When Cu2CdGeS3Te (Cm) is calculated with r2SCAN0, the computed smallest direct gap is 2.150 eV.